- orthorhombic CaMg₅Ge₂O₂ (#44): r2SCAN D(E) averaged from about 0.4 eV below to about 0.4 eV above E_F 0.057 states/eV per atom, max. Γ phonon freq. (computed cell) 457.5 cm^-1, excess enthalpy over a mechanical mixture of Imma Ca₃GeO and Imma Mg₃GeO 30.00 meV/atom
- FeCoNi2 (P4/mmm): MVS D(E) averaged from about 0.4 eV below to about 0.4 eV above E_F 0.694 states/eV per atom, spin polarisation near the Fermi level -65.54 %, maximum spin magnetic moment on a single atom 2.979 Bohr magnetons